According to HSE06 on r2SCAN geometries, an In atom (neighbours O at 2.21, 2.27, 2.27, 2.29, 2.30, 2.33 and 2.34 Å; nearest metal Zn at 2.93 Å; 4.65 Å from the defect) at an O vacancy (charge +1; the missing O was bonded to 1 In and 3 Zn; nearest metals In at 1.7 Å, Zn at 2.2 Å, Zn at 2.4 Å, Zn at 2.9 Å and Zn at 3.3 Å) in amorphous In-Zn oxide (In:Zn = 1:1) (remark: not checked against measurements; a learned potential made the glass; it may ionize in a larger cell; this method's Ga and In couplings were 30 to 70% too small in two measured radicals; the isotropic part lacks core polarization; this form is never the stable one in HSE06) has an isotropic hyperfine interaction with the indium-115 nucleus of 64.6 MHz, an A$_{min}$(¹¹⁵In) (hyperfine principal value of smallest magnitude) of 63.7 MHz, a ¹¹⁵In hyperfine coupling tensor principal component (intermediate in magnitude) of 64.0 MHz and a ¹¹⁵In hyperfine coupling tensor principal component (largest in magnitude) of 66.2 MHz.

At the DFT (r2SCAN) level, an In atom (neighbours O at 2.14, 2.15, 2.16, 2.17, 2.21 and 2.27 Å; nearest metal Zn at 3.20 Å; 4.55 Å from the defect) at an O vacancy (charge +1; the missing O was bonded to 2 In and 2 Zn; nearest metals In at 1.9 Å, Zn at 2.2 Å, In at 2.3 Å, Zn at 2.6 Å and In at 3.4 Å) in amorphous mixed oxide of indium, gallium and zinc in the atomic proportions 4:2:3 (remark: not checked against measurements; a learned potential made the glass; this method's Ga and In couplings were 30 to 70% too small in two measured radicals; the isotropic part lacks core polarization; this form is never the stable one in HSE06) shows an isotropic hyperfine interaction with the indium-115 nucleus of 42.2 MHz, an A$_{min}$(¹¹⁵In) (hyperfine principal value of smallest magnitude) of 40.0 MHz, a ¹¹⁵In hyperfine coupling tensor principal component (intermediate in magnitude) of 40.3 MHz and a ¹¹⁵In hyperfine coupling tensor principal component (largest in magnitude) of 46.2 MHz.

At the DFT (r2SCAN) level, an In atom (neighbours O at 2.02, 2.09 and 2.16 Å; nearest metal In at 3.21 Å; 1.88 Å from the defect) with the most spin in its sphere at an O vacancy (charge +1; the missing O was bonded to 3 In; nearest metals In at 1.9 Å, In at 2.1 Å, In at 2.3 Å, In at 3.4 Å and In at 3.4 Å) in amorphous ternary oxide containing indium and gallium in a mole ratio of 2 to 1 (remark: not checked against measurements; a learned potential made the glass; this method's Ga and In couplings were 30 to 70% too small in two measured radicals; the isotropic part lacks core polarization; this form is never the stable one in HSE06) shows an isotropic hyperfine interaction with the indium-115 nucleus of 2916 MHz, an A$_{min}$(¹¹⁵In) (hyperfine principal value of smallest magnitude) of 2835 MHz, a ¹¹⁵In hyperfine coupling tensor principal component (intermediate in magnitude) of 2839 MHz and a ¹¹⁵In hyperfine coupling tensor principal component (largest in magnitude) of 3073 MHz.

At the DFT (r2SCAN) level, an In atom (neighbours O at 2.04, 2.08, 2.19 and 2.20 Å; nearest metal Zn at 3.01 Å; 1.9 Å from the defect) with the most spin in its sphere at an O vacancy (charge +1; the missing O was bonded to 4 In; nearest metals In at 1.9 Å, In at 2.2 Å, In at 2.3 Å, In at 2.4 Å and Ga at 3.4 Å) in amorphous In-Ga-Zn oxide (In:Ga:Zn = 3:1:2) (remark: not checked against measurements; a learned potential made the glass; it may ionize in a larger cell; this method's Ga and In couplings were 30 to 70% too small in two measured radicals; the isotropic part lacks core polarization) shows an isotropic hyperfine interaction with the indium-115 nucleus of 2641 MHz, an A$_{min}$(¹¹⁵In) (hyperfine principal value of smallest magnitude) of 2568 MHz, a ¹¹⁵In hyperfine coupling tensor principal component (intermediate in magnitude) of 2570 MHz and a ¹¹⁵In hyperfine coupling tensor principal component (largest in magnitude) of 2786 MHz.

At the LAK on r2SCAN geometries level, an In atom (neighbours O at 2.12, 2.13, 2.13, 2.15 and 2.18 Å; nearest metal Zn at 2.98 Å; 4.74 Å from the defect) at an O vacancy (charge +1; the missing O was bonded to 1 In and 2 Zn; nearest metals In at 1.7 Å, Zn at 2.1 Å, Zn at 2.7 Å, In at 3.6 Å and In at 3.6 Å) in amorphous ternary oxide containing indium and zinc in a mole ratio of 5 to 1 (remark: not checked against measurements; a learned potential made the glass; the isotropic part lacks core polarization; this form is never the stable one in HSE06) shows an isotropic hyperfine interaction with the indium-115 nucleus of 62.4 MHz, an A$_{min}$(¹¹⁵In) (hyperfine principal value of smallest magnitude) of 59.4 MHz, a ¹¹⁵In hyperfine coupling tensor principal component (intermediate in magnitude) of 59.6 MHz and a ¹¹⁵In hyperfine coupling tensor principal component (largest in magnitude) of 68.2 MHz.

At the LAK on r2SCAN geometries level, an In atom (neighbours O at 2.05, 2.08, 2.08 and 2.21 Å; nearest metal Ga at 3.08 Å; 2.44 Å from the defect) at an O vacancy (charge +1; the missing O was bonded to 2 In and 1 Ga; nearest metals Ga at 1.8 Å, In at 2.3 Å, In at 2.4 Å, Ga at 3.2 Å and In at 3.4 Å) in amorphous InGaZnO4 of low density (5.24 g/cm³) (remark: not checked against measurements; a learned potential made the glass; the isotropic part lacks core polarization; this form is never the stable one in HSE06) shows an isotropic hyperfine interaction with the indium-115 nucleus of 96.0 MHz, an A$_{min}$(¹¹⁵In) (hyperfine principal value of smallest magnitude) of 90.0 MHz, a ¹¹⁵In hyperfine coupling tensor principal component (intermediate in magnitude) of 91.0 MHz and a ¹¹⁵In hyperfine coupling tensor principal component (largest in magnitude) of 108 MHz.

According to HSE06 on r2SCAN geometries, an In atom (neighbours O at 2.09, 2.14, 2.16, 2.22 and 2.24 Å; nearest metal In at 3.30 Å; 4.43 Å from the defect) at an O vacancy (charge +1; the missing O was bonded to 1 In, 1 Ga and 1 Zn; nearest metals Zn at 1.7 Å, Ga at 1.9 Å, In at 2.7 Å, Zn at 3.3 Å and Zn at 3.3 Å) in amorphous In-Ga-Zn oxide (In:Ga:Zn = 5:1:6) (remark: not checked against measurements; a learned potential made the glass; it may ionize in a larger cell; this method's Ga and In couplings were 30 to 70% too small in two measured radicals; the isotropic part lacks core polarization; this form is never the stable one in HSE06) has an isotropic hyperfine interaction with the indium-115 nucleus of 81.0 MHz, an A$_{min}$(¹¹⁵In) (hyperfine principal value of smallest magnitude) of 79.0 MHz, a ¹¹⁵In hyperfine coupling tensor principal component (intermediate in magnitude) of 79.0 MHz and a ¹¹⁵In hyperfine coupling tensor principal component (largest in magnitude) of 84.0 MHz.

At the DFT (r2SCAN) level, an In atom (neighbours O at 2.06, 2.07, 2.13, 2.14 and 2.24 Å; nearest metal In at 3.18 Å; 4.23 Å from the defect) at an O vacancy (charge +1; the missing O was bonded to 2 In and 1 Zn; nearest metals In at 1.5 Å, In at 2.5 Å, Zn at 2.7 Å, Ga at 3.2 Å and In at 3.5 Å) in amorphous mixed oxide of indium, gallium and zinc in the atomic proportions 3:1:1 (remark: not checked against measurements; a learned potential made the glass; this method's Ga and In couplings were 30 to 70% too small in two measured radicals; the isotropic part lacks core polarization; this form is never the stable one in HSE06) shows an isotropic hyperfine interaction with the indium-115 nucleus of 36.2 MHz, an A$_{min}$(¹¹⁵In) (hyperfine principal value of smallest magnitude) of 35.7 MHz, a ¹¹⁵In hyperfine coupling tensor principal component (intermediate in magnitude) of 35.9 MHz and a ¹¹⁵In hyperfine coupling tensor principal component (largest in magnitude) of 36.9 MHz.

According to LAK on r2SCAN geometries, an In atom (neighbours O at 2.05, 2.12, 2.14, 2.27 and 2.49 Å; nearest metal In at 3.16 Å; 4.11 Å from the defect) at interstitial H (charge 0; as H on metal; nearest metals Zn at 1.7 Å, Zn at 1.8 Å, In at 2.3 Å, In at 2.7 Å and Zn at 3.5 Å) in amorphous ternary oxide containing indium and zinc in a mole ratio of 1 to 2 (remark: a learned potential made the glass; the isotropic part lacks core polarization; this form is never the stable one in HSE06) has an isotropic hyperfine interaction with the indium-115 nucleus of 36.5 MHz, an A$_{min}$(¹¹⁵In) (hyperfine principal value of smallest magnitude) of 34.0 MHz, a ¹¹⁵In hyperfine coupling tensor principal component (intermediate in magnitude) of 34.3 MHz and a ¹¹⁵In hyperfine coupling tensor principal component (largest in magnitude) of 41.2 MHz.

According to HSE06 on r2SCAN geometries, an In atom (neighbours O at 2.08, 2.12, 2.14, 2.16 and 2.20 Å; nearest metal Zn at 3.10 Å; 2.26 Å from the defect) at an O vacancy (charge +1; the missing O was bonded to 1 In, 1 Ga and 1 Zn; nearest metals Ga at 1.6 Å, Zn at 1.7 Å, In at 2.3 Å, Zn at 3.4 Å and In at 3.5 Å) in amorphous mixed oxide of indium, gallium and zinc in the atomic proportions 5:1:3 (remark: not checked against measurements; a learned potential made the glass; it may ionize in a larger cell; this method's Ga and In couplings were 30 to 70% too small in two measured radicals; the isotropic part lacks core polarization; this form is never the stable one in HSE06) has an isotropic hyperfine interaction with the indium-115 nucleus of -26.5 MHz, an A$_{min}$(¹¹⁵In) (hyperfine principal value of smallest magnitude) of -18.8 MHz, a ¹¹⁵In hyperfine coupling tensor principal component (intermediate in magnitude) of -29.5 MHz and a ¹¹⁵In hyperfine coupling tensor principal component (largest in magnitude) of -31.2 MHz.

At the LAK on r2SCAN geometries level, an In atom (neighbours O at 2.06, 2.14, 2.16, 2.21 and 2.26 Å; nearest metal Zn at 3.03 Å; 2.11 Å from the defect) at an O vacancy (charge +1; the missing O was bonded to 1 In, 1 Ga and 2 Zn; nearest metals Zn at 1.8 Å, Zn at 2.1 Å, In at 2.1 Å, Ga at 2.4 Å and Zn at 3.5 Å) in amorphous mixed oxide of indium, gallium and zinc in the atomic proportions 1:1:2 (remark: not checked against measurements; a learned potential made the glass; it may ionize in a larger cell; the isotropic part lacks core polarization; this form is never the stable one in HSE06) shows an isotropic hyperfine interaction with the indium-115 nucleus of 169 MHz, an A$_{min}$(¹¹⁵In) (hyperfine principal value of smallest magnitude) of 161 MHz, a ¹¹⁵In hyperfine coupling tensor principal component (intermediate in magnitude) of 163 MHz and a ¹¹⁵In hyperfine coupling tensor principal component (largest in magnitude) of 183 MHz.

According to DFT (r2SCAN), an In atom (neighbours O at 2.05, 2.09, 2.16, 2.32 and 2.39 Å; nearest metal Zn at 2.77 Å; 2.05 Å from the defect) at an O vacancy (charge +1; the missing O was bonded to 3 In and 1 Zn; nearest metals Zn at 1.9 Å, In at 2.1 Å, In at 2.6 Å, In at 2.6 Å and In at 3.2 Å) in amorphous mixed oxide of indium, gallium and zinc in the atomic proportions 2:1:3 (remark: not checked against measurements; a learned potential made the glass; it may ionize in a larger cell; this method's Ga and In couplings were 30 to 70% too small in two measured radicals; the isotropic part lacks core polarization; this form is never the stable one in HSE06) has an isotropic hyperfine interaction with the indium-115 nucleus of 1188 MHz, an A$_{min}$(¹¹⁵In) (hyperfine principal value of smallest magnitude) of 1111 MHz, a ¹¹⁵In hyperfine coupling tensor principal component (intermediate in magnitude) of 1119 MHz and a ¹¹⁵In hyperfine coupling tensor principal component (largest in magnitude) of 1335 MHz.

At the DFT (r2SCAN) level, an In atom (neighbours O at 2.12, 2.13, 2.14, 2.15 and 2.18 Å; nearest metal In at 2.99 Å; 2.16 Å from the defect) with the most spin in its sphere at an O vacancy (charge +1; the missing O was bonded to 4 In; nearest metals In at 2.2 Å, In at 2.3 Å, In at 2.5 Å, In at 2.7 Å and Ga at 3.3 Å) in amorphous In-Ga-Zn oxide (In:Ga:Zn = 4:1:1) (remark: not checked against measurements; a learned potential made the glass; it may ionize in a larger cell; this method's Ga and In couplings were 30 to 70% too small in two measured radicals; the isotropic part lacks core polarization; this form is never the stable one in HSE06) shows an isotropic hyperfine interaction with the indium-115 nucleus of 1280 MHz, an A$_{min}$(¹¹⁵In) (hyperfine principal value of smallest magnitude) of 1236 MHz, a ¹¹⁵In hyperfine coupling tensor principal component (intermediate in magnitude) of 1238 MHz and a ¹¹⁵In hyperfine coupling tensor principal component (largest in magnitude) of 1365 MHz.

At the HSE06 on r2SCAN geometries level, an In atom (neighbours O at 2.13, 2.13, 2.14 and 2.24 Å; nearest metal Zn at 2.81 Å; 2.28 Å from the defect) with the most spin in its sphere at an O vacancy holding one H (charge 0; as H on metal; the missing O was bonded to 2 In and 1 Zn; nearest metals In at 2.3 Å, Zn at 2.5 Å, Zn at 2.6 Å, In at 2.7 Å and In at 2.8 Å) in amorphous ternary oxide containing indium and zinc in a mole ratio of 1 to 5 (remark: not checked against measurements; a learned potential made the glass; the structure isn't a minimum in HSE06; this method's Ga and In couplings were 30 to 70% too small in two measured radicals; the isotropic part lacks core polarization; this form is never the stable one in HSE06) shows an isotropic hyperfine interaction with the indium-115 nucleus of 2593 MHz, an A$_{min}$(¹¹⁵In) (hyperfine principal value of smallest magnitude) of 2491 MHz, a ¹¹⁵In hyperfine coupling tensor principal component (intermediate in magnitude) of 2493 MHz and a ¹¹⁵In hyperfine coupling tensor principal component (largest in magnitude) of 2794 MHz.

According to LAK on r2SCAN geometries, an In atom (neighbours O at 2.06, 2.07, 2.10, 2.10 and 2.33 Å; H at 2.29 Å; nearest metal Zn at 3.19 Å; 2.17 Å from the defect) at an O vacancy holding two H (charge +1; as two H on metals; the missing O was bonded to 3 In and 1 Zn; nearest metals In at 2.2 Å, In at 2.2 Å, In at 2.5 Å, Zn at 2.6 Å and In at 3.3 Å) in amorphous ternary oxide containing indium and zinc in a mole ratio of 2 to 1 (remark: a learned potential made the glass; the structure isn't a minimum in HSE06; the isotropic part lacks core polarization; this form is never the stable one in HSE06) has an isotropic hyperfine interaction with the indium-115 nucleus of -81.0 MHz, an A$_{min}$(¹¹⁵In) (hyperfine principal value of smallest magnitude) of -71.0 MHz, a ¹¹⁵In hyperfine coupling tensor principal component (intermediate in magnitude) of -86.0 MHz and a ¹¹⁵In hyperfine coupling tensor principal component (largest in magnitude) of -87.0 MHz.

At the LAK on r2SCAN geometries level, an In atom (neighbours O at 2.12, 2.15, 2.17, 2.20 and 2.24 Å; nearest metal Ga at 2.96 Å; 2.19 Å from the defect) at an O vacancy (charge +1; the missing O was bonded to 2 In and 2 Zn; nearest metals Zn at 1.8 Å, Zn at 1.9 Å, In at 2.2 Å, In at 2.6 Å and Ga at 3.3 Å) in amorphous mixed oxide of indium, gallium and zinc in the atomic proportions 2:1:2 (remark: not checked against measurements; a learned potential made the glass; it may ionize in a larger cell; the isotropic part lacks core polarization; this form is never the stable one in HSE06) shows an isotropic hyperfine interaction with the indium-115 nucleus of 193 MHz, an A$_{min}$(¹¹⁵In) (hyperfine principal value of smallest magnitude) of 176 MHz, a ¹¹⁵In hyperfine coupling tensor principal component (intermediate in magnitude) of 178 MHz and a ¹¹⁵In hyperfine coupling tensor principal component (largest in magnitude) of 225 MHz.

At the LAK on r2SCAN geometries level, an In atom (neighbours O at 2.12, 2.16, 2.20, 2.22, 2.23 and 2.30 Å; nearest metal Zn at 2.89 Å; 4.72 Å from the defect) at an O vacancy (charge +1; the missing O was bonded to 1 In, 2 Ga and 1 Zn; nearest metals Ga at 1.8 Å, Ga at 1.9 Å, In at 2.2 Å, Zn at 2.2 Å and In at 3.7 Å) in amorphous mixed oxide of indium, gallium and zinc in the atomic proportions 2:1:1 (remark: not checked against measurements; a learned potential made the glass; the isotropic part lacks core polarization; this form is never the stable one in HSE06) shows an isotropic hyperfine interaction with the indium-115 nucleus of 65.8 MHz, an A$_{min}$(¹¹⁵In) (hyperfine principal value of smallest magnitude) of 63.6 MHz, a ¹¹⁵In hyperfine coupling tensor principal component (intermediate in magnitude) of 63.8 MHz and a ¹¹⁵In hyperfine coupling tensor principal component (largest in magnitude) of 70.0 MHz.

At the DFT (r2SCAN) level, an In atom (neighbours O at 2.08, 2.10, 2.13 and 2.33 Å; nearest metal Ga at 3.05 Å; 1.89 Å from the defect) with the most spin in its sphere at an O vacancy (charge +1; the missing O was bonded to 1 In and 2 Ga; nearest metals Ga at 1.7 Å, In at 1.9 Å, Ga at 2.6 Å, Ga at 3.3 Å and In at 3.4 Å) in amorphous In-Ga oxide (In:Ga = 1:1) (remark: not checked against measurements; a learned potential made the glass; this method's Ga and In couplings were 30 to 70% too small in two measured radicals; the isotropic part lacks core polarization; this form is never the stable one in HSE06) shows an isotropic hyperfine interaction with the indium-115 nucleus of 2019 MHz, an A$_{min}$(¹¹⁵In) (hyperfine principal value of smallest magnitude) of 1930 MHz, a ¹¹⁵In hyperfine coupling tensor principal component (intermediate in magnitude) of 1933 MHz and a ¹¹⁵In hyperfine coupling tensor principal component (largest in magnitude) of 2194 MHz.

According to DFT (r2SCAN), an In atom (neighbours O at 2.06, 2.10, 2.18, 2.20, 2.28 and 2.41 Å; nearest metal Ga at 2.96 Å; 4.02 Å from the defect) at an O vacancy (charge +1; the missing O was bonded to 3 Ga; nearest metals Ga at 1.7 Å, Ga at 1.9 Å, Ga at 2.2 Å, Ga at 3.4 Å and Ga at 3.5 Å) in amorphous ternary oxide containing indium and gallium in a mole ratio of 1 to 5 (remark: not checked against measurements; a learned potential made the glass; this method's Ga and In couplings were 30 to 70% too small in two measured radicals; the isotropic part lacks core polarization; this form is never the stable one in HSE06) has an isotropic hyperfine interaction with the indium-115 nucleus of 78.0 MHz, an A$_{min}$(¹¹⁵In) (hyperfine principal value of smallest magnitude) of 75.1 MHz, a ¹¹⁵In hyperfine coupling tensor principal component (intermediate in magnitude) of 75.3 MHz and a ¹¹⁵In hyperfine coupling tensor principal component (largest in magnitude) of 83.6 MHz.

According to LAK on r2SCAN geometries, an In atom (neighbours O at 2.07, 2.07, 2.12, 2.13 and 2.20 Å; nearest metal Zn at 3.18 Å; 5.12 Å from the defect) at an O vacancy (charge +1; the missing O was bonded to 2 Ga and 1 Zn; nearest metals Ga at 1.1 Å, Ga at 2.1 Å, Zn at 2.4 Å, Zn at 3.1 Å and Zn at 3.6 Å) in amorphous mixed oxide of indium, gallium and zinc in the atomic proportions 1:3:6 (remark: not checked against measurements; a learned potential made the glass; the isotropic part lacks core polarization; this form is never the stable one in HSE06) has an isotropic hyperfine interaction with the indium-115 nucleus of 28.9 MHz, an A$_{min}$(¹¹⁵In) (hyperfine principal value of smallest magnitude) of 26.7 MHz, a ¹¹⁵In hyperfine coupling tensor principal component (intermediate in magnitude) of 27.3 MHz and a ¹¹⁵In hyperfine coupling tensor principal component (largest in magnitude) of 32.6 MHz.

According to LAK on r2SCAN geometries, an In atom (neighbours O at 2.13, 2.14, 2.15 and 2.20 Å; nearest metal Ga at 3.12 Å; 1.36 Å from the defect) at an O vacancy (charge +1; the missing O was bonded to 1 In and 2 Ga; nearest metals In at 1.4 Å, Ga at 1.8 Å, Ga at 3.2 Å, Ga at 3.3 Å and Ga at 3.4 Å) in amorphous mixed oxide of indium, gallium and zinc in the atomic proportions 1:4:1 (remark: not checked against measurements; a learned potential made the glass; the isotropic part lacks core polarization; this form is never the stable one in HSE06) has an isotropic hyperfine interaction with the indium-115 nucleus of 1807 MHz, an A$_{min}$(¹¹⁵In) (hyperfine principal value of smallest magnitude) of 1739 MHz, a ¹¹⁵In hyperfine coupling tensor principal component (intermediate in magnitude) of 1744 MHz and a ¹¹⁵In hyperfine coupling tensor principal component (largest in magnitude) of 1939 MHz.

At the LAK on r2SCAN geometries level, an In atom (neighbours O at 1.98, 2.07, 2.11 and 2.11 Å; nearest metal Zn at 3.07 Å; 2.64 Å from the defect) at an O vacancy (charge +1; the missing O was bonded to 1 In, 1 Ga and 2 Zn; nearest metals Ga at 1.6 Å, Zn at 1.8 Å, In at 2.6 Å, Zn at 2.8 Å and Ga at 3.4 Å) in amorphous In-Ga-Zn oxide (In:Ga:Zn = 1:3:2) (remark: not checked against measurements; a learned potential made the glass; the isotropic part lacks core polarization; this form is never the stable one in HSE06) shows an isotropic hyperfine interaction with the indium-115 nucleus of -44.3 MHz, an A$_{min}$(¹¹⁵In) (hyperfine principal value of smallest magnitude) of -42.8 MHz, a ¹¹⁵In hyperfine coupling tensor principal component (intermediate in magnitude) of -44.8 MHz and a ¹¹⁵In hyperfine coupling tensor principal component (largest in magnitude) of -45.5 MHz.

According to HSE06 on r2SCAN geometries, an In atom (neighbours O at 2.05, 2.13, 2.13, 2.19 and 2.22 Å; nearest metal In at 3.06 Å; 4.76 Å from the defect) at an O vacancy (charge +1; the missing O was bonded to 1 In and 2 Ga; nearest metals In at 2.1 Å, Ga at 2.2 Å, Ga at 2.4 Å, Ga at 3.2 Å and In at 3.8 Å) in amorphous mixed oxide of indium, gallium and zinc in the atomic proportions 3:2:1 (remark: not checked against measurements; a learned potential made the glass; this method's Ga and In couplings were 30 to 70% too small in two measured radicals; the isotropic part lacks core polarization; this form is never the stable one in HSE06) has an isotropic hyperfine interaction with the indium-115 nucleus of 41.7 MHz, an A$_{min}$(¹¹⁵In) (hyperfine principal value of smallest magnitude) of 40.4 MHz, a ¹¹⁵In hyperfine coupling tensor principal component (intermediate in magnitude) of 40.6 MHz and a ¹¹⁵In hyperfine coupling tensor principal component (largest in magnitude) of 44.2 MHz.

At the DFT (r2SCAN) level, an In atom (neighbours O at 2.08, 2.15, 2.19, 2.23, 2.30 and 2.32 Å; nearest metal Ga at 3.17 Å; 4.19 Å from the defect) at an O vacancy (charge +1; the missing O was bonded to 1 In and 2 Zn; nearest metals Zn at 1.8 Å, In at 1.8 Å, Zn at 1.9 Å, Ga at 3.5 Å and Ga at 3.7 Å) in amorphous mixed oxide of indium, gallium and zinc in the atomic proportions 1:2:1 (remark: not checked against measurements; a learned potential made the glass; this method's Ga and In couplings were 30 to 70% too small in two measured radicals; the isotropic part lacks core polarization; this form is never the stable one in HSE06) shows an isotropic hyperfine interaction with the indium-115 nucleus of 148 MHz, an A$_{min}$(¹¹⁵In) (hyperfine principal value of smallest magnitude) of 144 MHz, a ¹¹⁵In hyperfine coupling tensor principal component (intermediate in magnitude) of 145 MHz and a ¹¹⁵In hyperfine coupling tensor principal component (largest in magnitude) of 156 MHz.

According to LAK on r2SCAN geometries, an In atom (neighbours O at 2.08, 2.13 and 2.13 Å; nearest metal Zn at 2.78 Å; 2.13 Å from the defect) with the most spin in its sphere at an O vacancy holding one H (charge 0; as H on metal; the missing O was bonded to 2 In and 2 Zn; nearest metals Zn at 2.0 Å, In at 2.1 Å, In at 2.4 Å, Zn at 3.0 Å and Zn at 3.1 Å) in amorphous ternary oxide containing indium and zinc in a mole ratio of 1 to 3 (remark: not checked against measurements; a learned potential made the glass; the isotropic part lacks core polarization; this form is never the stable one in HSE06) has an isotropic hyperfine interaction with the indium-115 nucleus of 4713 MHz, an A$_{min}$(¹¹⁵In) (hyperfine principal value of smallest magnitude) of 4604 MHz, a ¹¹⁵In hyperfine coupling tensor principal component (intermediate in magnitude) of 4611 MHz and a ¹¹⁵In hyperfine coupling tensor principal component (largest in magnitude) of 4924 MHz.

At the HSE06 on r2SCAN geometries level, an In atom (neighbours O at 2.13, 2.14, 2.14, 2.15 and 2.24 Å; nearest metal Ga at 3.26 Å; 5.5 Å from the defect) at an O vacancy holding one H (charge 0; as H on metal; the missing O was bonded to 3 In; nearest metals In at 2.1 Å, In at 2.1 Å, In at 3.1 Å, In at 3.7 Å and Ga at 3.7 Å) in amorphous mixed oxide of indium, gallium and zinc in the atomic proportions 10:1:1 (remark: not checked against measurements; a learned potential made the glass; it may ionize in a larger cell; this method's Ga and In couplings were 30 to 70% too small in two measured radicals; the isotropic part lacks core polarization; this form is never the stable one in HSE06) shows an isotropic hyperfine interaction with the indium-115 nucleus of 181 MHz, an A$_{min}$(¹¹⁵In) (hyperfine principal value of smallest magnitude) of 177 MHz, a ¹¹⁵In hyperfine coupling tensor principal component (intermediate in magnitude) of 178 MHz and a ¹¹⁵In hyperfine coupling tensor principal component (largest in magnitude) of 189 MHz.

At the LAK on r2SCAN geometries level, an In atom (neighbours O at 2.11, 2.11, 2.17, 2.17 and 2.24 Å; nearest metal In at 3.09 Å; 2.2 Å from the defect) at an O vacancy (charge +1; the missing O was bonded to 4 In; nearest metals In at 2.0 Å, In at 2.2 Å, In at 2.3 Å, In at 3.0 Å and Ga at 3.2 Å) in amorphous In-Ga oxide (In:Ga = 3:1) (remark: not checked against measurements; a learned potential made the glass; it may ionize in a larger cell; the isotropic part lacks core polarization; this form is never the stable one in HSE06) shows an isotropic hyperfine interaction with the indium-115 nucleus of 332 MHz, an A$_{min}$(¹¹⁵In) (hyperfine principal value of smallest magnitude) of 316 MHz, a ¹¹⁵In hyperfine coupling tensor principal component (intermediate in magnitude) of 317 MHz and a ¹¹⁵In hyperfine coupling tensor principal component (largest in magnitude) of 361 MHz.

According to DFT (r2SCAN), an In atom (neighbours O at 2.06, 2.10, 2.14, 2.15 and 2.16 Å; nearest metal Ga at 3.13 Å; 3.86 Å from the defect) at an O vacancy (charge +1; the missing O was bonded to 1 In and 2 Ga; nearest metals In at 2.1 Å, Ga at 2.3 Å, Ga at 2.4 Å, In at 3.1 Å and Ga at 3.5 Å) in amorphous ternary oxide containing indium and gallium in a mole ratio of 1 to 2 (remark: not checked against measurements; a learned potential made the glass; this method's Ga and In couplings were 30 to 70% too small in two measured radicals; the isotropic part lacks core polarization; this form is never the stable one in HSE06) has an isotropic hyperfine interaction with the indium-115 nucleus of 73.5 MHz, an A$_{min}$(¹¹⁵In) (hyperfine principal value of smallest magnitude) of 72.8 MHz, a ¹¹⁵In hyperfine coupling tensor principal component (intermediate in magnitude) of 73.2 MHz and a ¹¹⁵In hyperfine coupling tensor principal component (largest in magnitude) of 74.5 MHz.

At the DFT (r2SCAN) level, an In atom (neighbours O at 2.05, 2.10, 2.13, 2.15 and 2.27 Å; nearest metal In at 3.15 Å; 4.4 Å from the defect) at an O vacancy (charge +1; the missing O was bonded to 3 In; nearest metals In at 1.9 Å, In at 2.0 Å, In at 2.9 Å, In at 3.6 Å and In at 3.7 Å) in amorphous In2O3 (remark: not checked against measurements; a learned potential made the glass; it may ionize in a larger cell; this method's Ga and In couplings were 30 to 70% too small in two measured radicals; the isotropic part lacks core polarization; this form is never the stable one in HSE06) shows an isotropic hyperfine interaction with the indium-115 nucleus of 125 MHz, an A$_{min}$(¹¹⁵In) (hyperfine principal value of smallest magnitude) of 122 MHz, a ¹¹⁵In hyperfine coupling tensor principal component (intermediate in magnitude) of 122 MHz and a ¹¹⁵In hyperfine coupling tensor principal component (largest in magnitude) of 132 MHz.

At the DFT (r2SCAN) level, an In atom (neighbours O at 2.08, 2.11, 2.18, 2.18 and 2.49 Å; nearest metal Ga at 3.20 Å; 5.49 Å from the defect) at an O vacancy (charge +1; the missing O was bonded to 1 In and 2 Ga; nearest metals Ga at 1.8 Å, In at 2.1 Å, Ga at 2.6 Å, Ga at 3.4 Å and Ga at 3.7 Å) in amorphous mixed oxide of indium, gallium and zinc in the atomic proportions 2:3:1 (remark: not checked against measurements; a learned potential made the glass; this method's Ga and In couplings were 30 to 70% too small in two measured radicals; the isotropic part lacks core polarization; this form is never the stable one in HSE06) shows an isotropic hyperfine interaction with the indium-115 nucleus of 57.6 MHz, an A$_{min}$(¹¹⁵In) (hyperfine principal value of smallest magnitude) of 56.8 MHz, a ¹¹⁵In hyperfine coupling tensor principal component (intermediate in magnitude) of 57.0 MHz and a ¹¹⁵In hyperfine coupling tensor principal component (largest in magnitude) of 58.9 MHz.